When Sn on the Ga site in Ga2Te5 (I4/m) (1 in 8) is calculated with r2SCAN, the lattice constant a is 8.146 Å, the lattice constant c is 7.019 Å, the mean distance from the doped site to its 4 nearest neighbours is 2.907 Å and the change in volume per atom is 1.349 %.

We ran PBEsol on the Cd2PI (11-20) surface (P3m1) (8.7 Å film) and found that its electron affinity is 3.95 eV.

When Cl substituting for Se in HfSSe (P3m1) (1 in 9) is calculated with PBE+D3(BJ), the substitution energy is -0.68 eV.

We ran PBE on Zn substituting for Ge (site 3 of 3) in Pd4GeSi (P-6) (1 in 6) and found that its density of states within about 0.4 eV of the Fermi level is 0.289 states/eV per atom.